Computed values

La2In2I (P63/mmc) was studied in PBEsol with the coupling to phonons, where its electronic heat capacity coefficient γ_el equals 8.67 mJ/(mol K²).

Th2La (P-3m1) was studied in PBEsol with the coupling to phonons, where its electronic heat capacity coefficient γ_el equals 20.38 mJ/(mol K²).